Calculated properties

orthorhombic Li₃BiO₄ (space group Pmn2₁)
functional: DFT-PBE
softest optical mode frequency at q = 0 (negative if unstable): 66.77 cm⁻¹

trigonal TiSiC₂ (space group P3m1)
functional: DFT (LDA)
softest optical mode frequency at q = 0 (negative if unstable): 205.8 cm⁻¹

tetragonal YAlN₂ (space group P4/mmm), using the ScAlN₂ cell parameters
functional: MACE-MPA-0 (machine-learned potential)
softest optical mode frequency at q = 0 (negative if unstable): -304.8 cm⁻¹

monoclinic Ge₃Si₃N₈ (space group C2)
functional: PET-OMat-S (machine-learned potential)
softest optical mode frequency at q = 0 (negative if unstable): 179.8 cm⁻¹